With r²SCAN+rVV10, we obtain for the reaction W-O + H2 → W-H + H-O of one molecule with one W-O bond in a-WO3 (at one typical 2.02 Å bond of the attacked WO5 unit, leaving O shared by 2 W with a bond angle of 170°, product-state values) (remark: a learned potential made the glass; other bonds change too; its cells are open ones, with large voids; reducing the cations instead may be far more favourable; the attacked bond doesn't fully break) a d(W–O) between the attacked and leaving atoms of 2.24 Å, a d(W–H) between the attacked atom and the attacking atom from the molecule of 1.73 Å, a distance between the attacking H of the molecule and the transferred H of 2.80 Å and an interatomic distance between the departing O and the migrating H of 0.97 Å.